Simulation summary

Q: What does B2GP-PLYP-D3(BJ)//ωB97X-D3(BJ) give for the gas-phase ion-pair formation e⁻ + IrF3(OH) → IrF3⁺ + OH⁻ + e⁻ (remark: not checked against measurements; includes a large, rough spin-orbit shift; a ground state's spin is unsure)?
A: The thermodynamic threshold energy at 0 K is 12.25 eV.

Q: What does scalar-relativistic r2SCAN give for the isolated neutral Kr–Ta diatomic system (unrestricted formalism, lowest electronic state obtained)?
A: The net unpaired electron count at an internuclear distance of 2.4 Å is 5, the net unpaired electron count at an internuclear distance of 2.6 Å is 3, the net unpaired electron count at an internuclear distance of 2.8 Å is 3, the net unpaired electron count at an internuclear distance of 3 Å is 3, the net unpaired electron count at an internuclear distance of 3.25 Å is 3 and the net unpaired electron count at an internuclear distance of 3.5 Å is 3.

Task: estimate the rev-vdW-DF2 result for Al(CH3)2Cl2* dissociation into Al(CH3)Cl2* and CH3* on the Al/Sc-terminated Al3Sc(111) surface (remark: this method puts whole depositions too far uphill).
Answer: ΔE_r (each adsorbed species calculated separately) -0.29 eV

Task: estimate the r2SCAN+rVV10 result for B2H6 adsorbed on Si(100)-(2×1), with one H on each dimer atom (coverage 0.85 per nm², intact) (remark: not checked against measurements).
Answer: energy of adsorption, negative when adsorption is favorable -0.18 eV

Task: estimate the CCSD(T)//PBE0-D3(BJ) result for the gas-phase reaction SnH → Sn + H (remark: spin-orbit coupling is treated only roughly).
Answer: DH_298 (bond dissociation enthalpy) 233.7 kJ/mol

Q: What does HSE06 on r2SCAN+rVV10 geometries give for a free-standing ZrO2 slab (parent phase: monoclinic P21/c, orientation: (100), cation layers: 7) (no adsorbates) (remark: not checked against measurements; the k-mesh can miss a band edge)?
A: The ionisation potential referenced to the higher of the two faces' vacuum levels is 8.21 eV, the ionization energy of the surface with the lower vacuum level is 7.90 eV, the E_EA on the high-vacuum-level side of the film is 3.23 eV, the electron affinity of the surface with the lower vacuum level is 2.92 eV and the calculated band gap (counting any surface states) is 5.0 eV.

Task: estimate the r2SCAN+rVV10 result for the reaction MoO2Cl2 → MoO2Cl* + Cl* at a full inhibitor layer of hexafluoroacetylacetone (enol) (bound by Hhfac → C5HO2F6* + ½ H2; 2.8 per nm²) on pristine TiN(100) (slab cell with a surface area of 1.78 nm²) (remark: not checked against measurements; an unconfirmed saddle).
Answer: ΔE‡ relative to the separated reactants 0.19 eV and shift of the transition-state energy by the inhibitor, inhibited less uninhibited surface, each at its best site 4.14 eV

Q: What does ωB97M-V//ωB97X-D3(BJ) give for gaseous Ir(O)H (name: hydridooxoiridium)?
A: The change in cation energy upon geometry optimization from the neutral structure is -0.05 eV and the energy change on structural relaxation of the anion after vertical electron attachment is -0.24 eV.

Q: What does scalar-relativistic ωB97M-V give for the isolated neutral Al–I diatomic system (lowest-energy electronic solution found, vs. two non-interacting atoms) (remark: not checked against measurements)?
A: The pair interaction energy at an interatomic distance of 0.25 Å is 7375.9 eV, the pair interaction energy at an interatomic distance of 0.3 Å is 4919.5 eV, the pair interaction energy at an interatomic distance of 0.35 Å is 3416.0 eV, the pair interaction energy at an interatomic distance of 0.4 Å is 2412.3 eV, the pair interaction energy at an interatomic distance of 0.45 Å is 1747.6 eV and the pair interaction energy at an interatomic distance of 0.5 Å is 1300.5 eV.

Task: estimate the a mean-field microkinetic model on r2SCAN+rVV10//rev-vdW-DF2 (worse than guessing on published processes) result for thermal ALD of RuSi on Ru/Si-terminated CsCl-type RuSi(110) from Ru(Me-amd)2(CO)2, then Si3H8 (doses: 10 Pa for 2 s then 100 Pa for 10 s, with 5 s purges, Me-amd: N,N'-dimethylacetamidinate) (remark: this model missed its lab check; growth from the precursor alone may be false; the model has no sink for the precursor's carbon, so any that stays limits growth; no growth of RuSi, with solid Si3N4 favoured; that may be false, as this functional puts deposition too far uphill; not yet steady).
Answer: net Ru growth per cycle at 100 °C 0.0067 atoms/nm², net Si growth per cycle at 100 °C 0.010 atoms/nm², net Ru growth per cycle at 300 °C 0.013 atoms/nm² and net Si growth per cycle at 300 °C 0.019 atoms/nm²

Task: estimate the r2SCAN result for the vacancy-S pair (V(O)–S(O)) in β-gallium sesquioxide (defect charge +2, O sites with CN = 4 (host O–Ga 1.87–2.07 Å) and CN = 3 (host O–Ga 1.84–1.94 Å)) (remark: such values missed their lab check, which had only other elements).
Answer: Ga 2p BE shift vs. defect-free bulk in the initial-state approximation (single atom 3.4 Å from the defect centre, higher-valued of 2 environments at this distance) 1.07 eV

Q: What does PBEsol give for wurtzite GaN with Gd on 8.33% of the cation sites ((0001) film at -2% biaxial strain, one quasi-random Ga44Gd4N48 cell, single domain) (remark: the same calculation in r2SCAN+rVV10 missed its lab check)?
A: The d33,f (clamped film, out-of-plane) is 1.89 pm/V.

Q: What does HSE06 give for an As-on-In substitution in indium monophosphide (atoms exchanged with reservoirs of the pure elements) (remark: not checked against measurements)?
A: The defect formation energy with E_F halfway between the VBM and CBM is 2.21 eV, the preferred defect charge q with the electron chemical potential at mid-gap is 1 e, the formation energy in the +2 charge state with the Fermi level at the valence band maximum is 0.90 eV, the formation energy in the +1 charge state with the Fermi level at the valence band maximum is 1.50 eV and the formation energy in the 0 charge state with the Fermi level at the valence band maximum is 2.40 eV.

Task: estimate the ωB97M-V//ωB97X-D3(BJ) result for the gas-phase dissociation RuCp(SiH3)(CO)2⁺ → Ru(SiH3)(CO)2⁺ (rearranged) + Cp (remark: not checked against measurements).
Answer: ΔE_diss(0 K) 3.79 eV

Q: What does HSE06 give for interstitial Mo in In4AsP3 [P-43m] (an ordered alloy) (remark: a lower state may be missing; less sure for a partly filled d or f shell; a charge may not be stable; this method missed its lab check)?
A: The E(4+/3+) - E_VBM is 0.01 eV, the E_CBM - E(4+/3+) is 1.14 eV, the E(3+/2+) - E_VBM is 0.27 eV, the E_CBM - E(3+/2+) is 0.87 eV, the E(2+/+) - E_VBM is 0.78 eV and the E_CBM - E(2+/+) is 0.36 eV.

Task: estimate the optB86b-vdW result for a stack of α-In2Se3 (fourfold side up), α-In2Se3 (fourfold side down) and α-In2Se3 (fourfold side down) (bottom to top) in AcBbA CbBaC AbBcA stacking (site letters run upward through the stack, cations lowercase and anions uppercase) (remark: not checked against measurements; rough, as the gap is nearly or fully closed).
Answer: interlayer adhesion energy per interface 19.70 meV/Å^2, Δφ (electrostatic potential in vacuum, above minus below) -635.5 mV and perpendicular 2D polarization P_⊥ (positive from bottom to top) -5.627 pC/m